First-principles data

compound, space group, case, functional, remark, result
reaction Ru(CH3C(CH)CHC(CH2)CH3)* → Ru* + CH3C(CH)CHC(CH2)CH3* on Ru(10-15) precovered with 13.3 O per nm², -, supercell area of 1.35 nm², RPBE//rev-vdW-DF2, "this method puts whole depositions too far uphill; the layer rearranges into a higher form than its reference, and a lower one may exist; the search may have missed a lower arrangement of the layer", reaction energy at infinite separation of the adsorbed species 1.94 eV
H-terminated Si(110) (one H per surface Si atom), -, "etch step (*Si)Si(OH)3 + HF(g) → *SiH + SiF(OH)3(g) (HF breaking the last Si-Si back bond; once the site has reacted with 2 H2O), cell area 1.25 nm²", rev-vdW-DF2//r²SCAN+rVV10, not checked against measurements; may include the relief of strain in an etched pit, "energy of reaction for infinitely separated reactants and products -2.73 eV; reaction energy ΔEr (free reactants to adsorbed products, desorption excluded) -3.02 eV; desorption energy E_des of the volatile product 0.28 eV"
diamond-cubic Ge, "Fd-3m, No. 227", Ta_i center, DD-RSH-CAM, "an unsure finite-size correction; a lower state may be missing; unreliable, as a larger cell changes the relaxation energy greatly; this method missed its lab check on levels", "lattice reorganization energy λ (h⁺ capture, initial q = 0) 0.21 eV"
rutile TiO2, "P42/mnm, No. 136", "Os_Ti center, spin-polarized, total moment 2 μB at charge state 0 and 1 μB at charge state -1", DD-r²SCAN, depends on the cell's size; the host also self-traps holes; such values missed their lab check, "vertical emission energy for recombination of a valence band hole with the defect in charge state -1 2.17 eV; E_opt (vertical), hole photoionization to the valence band from charge 0 3.38 eV"
homogeneous gas reaction in which TaH2F3 and BH3 swap ligands to yield TaH3F2 and BH2F, -, -, collision-limit rate theory on ωB97M-V//ωB97X-D3(BJ), "not checked against measurements; no saddle was found, and the real rate may be far lower; the pair may be trapped as a complex", upper limit to log10 of the reaction efficiency k/k_coll at 100 °C (high-pressure limit) -1.9; upper limit to log10 of the reaction efficiency k/k_coll at 200 °C (high-pressure limit) -1.4; upper limit to log10 of the reaction efficiency k/k_coll at 300 °C (high-pressure limit) -1.1; upper limit to log10 of the reaction efficiency k/k_coll at 400 °C (high-pressure limit) -0.9
amorphous Ga-Zn oxide (Ga:Zn = 5:1), -, "Ga atom (with a share of the trapped electrons; neighbours O at 1.90, 1.90 and 1.96 Å; nearest metal Ga at 2.64 Å; 1.52 Å from the defect) at an O vacancy (charge 0; the missing O was bonded to 3 Ga; nearest metals Ga at 1.5 Å, Ga at 1.8 Å, Ga at 2.4 Å, Zn at 3.2 Å and Ga at 3.5 Å)", LAK on r²SCAN geometries, such values missed their lab check; a learned potential made the glass, gallium-71 quadrupolar coupling C_Q -24.6 MHz; EFG tensor asymmetry 0.42
amorphous In-Ga-O with In:Ga = 1:1, -, nearest metal to an H on metal at an O vacancy holding one H (charge -1; with two electrons trapped on metals), LAK ΔSCF on r²SCAN geometries, not checked against measurements; a learned potential made the glass; most sites may ionize in a larger cell; some sites aren't minima in HSE06; most sites are probably less stable than at charge +1, site-to-site variation (1σ) in the In 3d core-level shift across the 12 sites where the atom in question is In 0.24 eV
parallel bilayer of boron phosphide in Ab Ab stacking, -, "sites labeled bottom to top, uppercase for anions and lowercase for cations", rev-vdW-DF2, not checked against measurements, energy relative to Ab Bc stacking 54.52 meV per unit cell; van der Waals gap (distance between facing atomic planes) 4.079 Å
bare m-HfO2(001) surface, -, "C atom (in C5H7O2; bonded to O and 2 C; one of 2 alike) of reacted acetylacetone (enol) (split into C5H7O2 (on Hf) and H (on O)), surface coverage 0.95 nm⁻²", HSE06 ΔSCF on r²SCAN+rVV10 geometries, "not checked against measurements; the surface is metastable, as it has a lower form; other products may be lower; less sure, as electrons probably drifted into a level that the hole pulls down", "C 1s binding energy shift referenced to the C bonded to O and 2 C in gas-phase Hacac, C-O bond length 1.25 Å, C-C bond lengths 1.43 to 1.50 Å 0.35 eV"
homogeneous gas reaction in which RhH(CO)4 and Zn(C2H5)2 swap ligands to yield Rh(C2H5)(CO)4 and ZnH(C2H5), -, -, PBE0-D3(BJ)//ωB97X-D3(BJ), not checked against measurements, H(products) − H(reactants) at 298 K 43.6 kJ mol⁻¹
monoclinic ZrO2, -, "(Ta_Zr + Cl_O) complex, charge +1, spin 1/2, on the O site with 3 Zr at a mean 2.09 Å, about C1 symmetry, nucleus: Ta with 6 O at 2.03 to 2.20 Å and 1 Cl at 2.37 Å, part of the defect and with the most spin", DD-PBE0 on HSE06 geometries, "transition-metal guests' couplings missed their lab check; the orbital term is left out, and may be large; the isotropic part lacks core polarization", ¹⁸¹Ta anisotropic hyperfine parameter b (A∥ = a + 2b) 50.3 MHz
Ge diffusion along the Σ5(210)[001] STGB in fcc Rh, -, -, DFT (r2SCAN), this method missed its lab check, excess energy of Ge on a substitutional site over the most favorable Ge configuration there 0.00 eV; energy of the Ge_Rh–V_Rh pair relative to the most stable Ge state there 1.16 eV; energy penalty for Ge as an interstitial or interstitialcy relative to its most stable state there 0.58 eV
"Ag(111) slab, initially bare, with N surface coverage of 13.9 atoms per square nanometre", -, "reaction NH3(g) → N(surface) + 3/2 H2(g), 0.86 nm² supercell", rev-vdW-DF2//r²SCAN+rVV10, "r2SCAN+rVV10 missed its lab check; a rebuilt layer, which a real surface needn't reach; the slab may be too thin", average reaction energy from zero to this coverage 3.49 eV
reaction Ni(CH2CHCH2)(Cp)* → Ni(Cp)* + CH2CHCH2* on Ni/Si-terminated NiSi(010) (axes b < a < c), -, -, optB88-vdW//rev-vdW-DF2, the same calculation in rev-vdW-DF2 missed its lab check, activation energy from the adsorbed reactant 0.02 eV; ETS relative to the gas-phase reactant -2.55 eV
a-GeO2, -, one Ar atom, rev-vdW-DF2 on r²SCAN+rVV10 geometries, not checked against measurements; a learned potential made the glass, "median percolation barrier for permeation through 5 glass cells, each measured from the free gas 1.06 eV; activation energy for diffusion, from the most stable site to the top of the easiest path through the glass (median of 5 cells) 1.28 eV"
bixbyite In2O3, "Ia-3, No. 206", "(Zn_In + Al_In) complex, charge 0, spin 1/2, on the In site with 6 O at a mean 2.18 Å and the In site with 6 O at a mean 2.19 Å, about C1 symmetry, nucleus: In with 6 O at 2.13 to 2.27 Å, 4.89 Å from the atom with the most spin", PBEsol on HSE06 geometries, "a lower, rearranged state exists; the sign means little, as η is near 1", NQCC of ¹¹⁵In -93.6 MHz
amorphous Ga2O3, -, "one Kr atom, at one cell's bottleneck, in a ring of 5 Ga and 5 O atoms, centred 1.58 Å from the nearest atom of the undisturbed glass, closest contact Kr to Ga 2.58 Å, at the transition state", r²SCAN+rVV10, a learned potential made the glass; bonds of the glass change; a lower path may be missing, "ω_harm of the guest (highest mode, fixed host) 240 cm⁻¹; 2nd highest harmonic normal-mode frequency of the gas species with the glass network fixed 150 cm⁻¹"
gas-phase reaction WOF4(AsH3) → WOF4 + AsH3, -, -, a collision-limit estimate on ωB97M(2)//PBE0-D3(BJ), not checked against measurements, log10 of an upper bound on the high-pressure rate constant in s⁻¹ at 200 °C 12.6
"aqueous conversion of [VO(SO4)(H2O)4] (distorted octahedral, doublet, ligand bound by 1 sulfuryl O) to [VO(SO4)(H2O)2] (square pyramidal, doublet, ligand bound by 2 sulfuryl O)", -, "balanced by liquid water; ligand, in any protonation state: sulfate", PBE0-D3(BJ)/SMD//B3LYP-D4 with no outer waters, not checked against measurements, ΔG⦵ at 25 °C -2.2 kJ mol⁻¹
wurtzite ZnO, P63mc, "Cu on Zn's site next to Si on Zn's site, charge +1, C1 symmetry, local vibrational mode: the 3rd highest of 6", PBEsol at r²SCAN's lattice, "its lab check passed, but had no case like this", harmonic vibrational frequency 783 cm⁻¹
"β-Si3N4(0001) with 6.0 OH and 6.0 NH per nm², after replacing 0.7 OH per nm² by Br", -, 1.50 nm² cell, rev-vdW-DF2//r²SCAN+rVV10, the starting surface has a lower form, "vacuum level offset between the modified and unmodified surfaces (modified minus unmodified), referenced to the bulk-like region of the slab -0.06 eV"
surface reaction Al(CH3)2Cl(ads) → Al(CH3)2(ads) + Cl(ads) on Al/Sc-terminated Al3Sc(111) with 10.3 Sc adatoms per nm², -, supercell area of 1.16 nm², harmonic transition-state theory on optB88-vdW//rev-vdW-DF2, "the same calculation in rev-vdW-DF2 missed its lab check on clean surfaces' barriers; no saddle was found on the path; may be too fast, as any rise to the separated fragments isn't counted", log10 of the reaction probability per gas-surface collision at 300 °C 0.0
"Al2S2Se monolayer, α-In2Se3 structure, sulfur-aluminum-selenium-aluminum-sulfur from the bottom", -, "with sixfold metals and the middle anion centred (AbCaB), on the polar form's lattice", DFT-PBEsol, not checked against measurements, energy relative to the polar phase -48.52 meV per 5-atom cell
a shorted capacitor of wurtzite Zn0.67Mg0.33O (0001) between N-ended WN(0001) electrodes, -, "8 cation planes thick, ordered alloy with zigzag chains of the rarer cation, NiAs-type WN strained to fit the film, abrupt single-domain model, planes counted from the interface that the polarization points away from", r²SCAN+rVV10, not checked against measurements; an electrode reconstructed, mean net Bader charge on the cations of cation layer 7 1.41 e; mean net Bader charge on the cations of cation layer 8 1.43 e